compound; symmetry; system; method; remark; result
FeCr3Mo2; No. 166; -; DFT-LDA; -; density of states within about 0.2 eV of the Fermi energy 1.415 states/eV per atom
Cu3P2; P-4m2; -; DFT (PBEsol); without LO-TO splitting; ω_max(Γ) 334 cm-1
SrCaCd2; Fm-3m; -; r2SCAN+SOC; -; volume 30.4 A^3/atom
Lu2Ti2O7 (lutetium titanate); No. 12; uniaxial strain ε = +1.5% along [001]; DFT (PBEsol); -; volume 14.1 A^3/atom
Y3As2Bi; P-3m1; -1.6% biaxial strain in the (0001) plane; HSE06 hybrid DFT; -; theoretical energy band gap 0.00 eV
V2Ta2C3; No. 160; -; DFT (PBEsol); -; K0 279 GPa
Sb3AlNAs3; No. 8; (001) in-plane biaxial strain of +3%; r2SCAN meta-GGA; doubtful: it relaxed to a cell whose proportions differ from the given one's by over 8%; minimum optical phonon frequency ω_min at the Γ point (imaginary modes negative) 21.43 cm-1
SnGe6C; No. 8; -; r2SCAN meta-GGA; -; ΔHf 0.31 eV atom⁻¹
CoPd2Si6; P-3m1; -; TM; -; theoretical energy band gap 0.00 eV
Cu3Mg2As; No. 166; -; DFT (PBEsol); -; volume 14.7 A^3/atom
Al2In2AsSb3; No. 160; in the In2Al2PSb3 lattice; GAM; -; density of states within about 0.2 eV of the Fermi energy 0.041 states/eV per atom
Cu3Sc2Mg2; No. 166; -; DFT (PBEsol); -; "minimum optical phonon frequency ω_min at the Γ point (imaginary modes negative) 88.15 cm-1; phonon resistivity ρph perpendicular to c at T = 300 K 34.70 μΩ-cm; ρph(300 K) along c 22.96 μΩ-cm; electron-phonon mass enhancement parameter λ 0.334; electronic mean free path at T = 300 K 5.686 nm"
ordered MgSe0.5Te0.5; No. 160; (0001) in-plane biaxial strain of -2.4%; r2SCAN meta-GGA; -; volume 28.9 A^3/atom
PdSr2; No. 139; -; DFT (PBEsol); -; K0 25 GPa
K2TlTaSe4; I-42m; -3.6% biaxial strain in the (001) plane; DFT (PBEsol); -; volume 28.9 A^3/atom
In2Ga2BAs5; I-4m2; +1.5% uniaxial strain along [110]; HSE06 hybrid DFT; -; theoretical energy band gap 0.53 eV